Within PET-MAD-S 1.6 (machine-learned potential), Ga2 Te5 (space group I4/m) (shear strain of +1.2% between the [001] and [110] directions) is found to have an energy relative to the unstrained cell of 0.244 meV/atom and a shear stress of 0.189 GPa.